With PBEsol on HSE06 geometries, we obtain for the (Ti_Zr–V_O) defect complex in monoclinic ZrO2 (charge 0, spin 1, on the O site with 3 Zr at a mean 2.09 Å, about C1 symmetry, nucleus: Ti with 6 O at 2.04 to 2.28 Å, part of the defect and with the most spin) (remark: transition-metal guests' couplings missed their lab check; the orbital term is left out, and may be large) an axial component of the ⁴⁷Ti hyperfine tensor, (A∥ − a_iso)/2 of 6.57 MHz.
With r2SCAN on HSE06 geometries, we obtain for F on O's site next to F on O's site in rutile TiO2 (P42/mnm) (charge 0, spin 1, about C2 symmetry, nucleus: Ti with 6 O at 1.87 to 2.03 Å, 2.87 Å from the atom with the most spin, mean of 2 alike) (remark: hardly checked against measurements for such a metal; the orbital term is left out, and may be large; in a test radical the isotropic part was over 25% off the all-electron value) an axial component of the ⁴⁷Ti hyperfine tensor, (A∥ − a_iso)/2 of -0.76 MHz.
Calculations on a Ti_i center in diamond-cubic Ge (at the measured lattice, charge +1, spin 3/2, about Td symmetry, nucleus: Ti with 10 Ge at 2.57 to 2.88 Å, part of the defect and with the most spin) with DD-PBE0 on HSE06 geometries (remark: transition-metal guests' couplings missed their lab check; the orbital term is left out, and may be large) yield an axial component of the ⁴⁷Ti hyperfine tensor, (A∥ − a_iso)/2 of 0.00 MHz.